DFT results

Compound & Case & Functional & Remark & log10 k_f(200 °C) in s⁻¹ & log10 k_f(300 °C) in s⁻¹ & log10 k_f(400 °C) in s⁻¹ & log10(k_rev/s⁻¹) at 300 °C, per site at unit coverages \\
\hline
reaction Ru(acac)(CO)* → Ru(acac)* + CO* on Ru(10-15) & acac: acetylacetonate & harmonic transition-state theory on r²SCAN+rVV10//rev-vdW-DF2 & the same calculation in rev-vdW-DF2 missed its lab check on barriers & 11.1 & 11.4 & 11.6 & 10.5 \\
CH3C(O)CC(CH3)O* → CH3C(O)CC(CH2)O* + H* on Mo(110) & - & harmonic transition-state theory on rev-vdW-DF2 & this method missed its lab check on barriers & 6.6 & 7.6 & 8.3 & 5.5 \\